Simulation summary

Compound, Symmetry, Case, Theory, Result
SrInGe, #62, +2% uniaxial deformation along [100], DFT-PBEsol, longest Sr bond length in the first coordination shell 3.771 angstrom; ⟨ε⊥⟩ -0.383 %
ordered Sr0.5Ca1.5ZnN2, #38, -, DFT (r2SCAN), longest Sr bond length in the first coordination shell 2.596 angstrom
Ba3SrSn4O12, Pmm2, -, DFT-PBEsol, longest Sr bond length in the first coordination shell 3.225 angstrom
SrI2, Pnma, -0.75% uniaxial strain along [100], DFT-PBE, longest Sr bond length in the first coordination shell 3.489 angstrom; ⟨ε⊥⟩ 0.220 %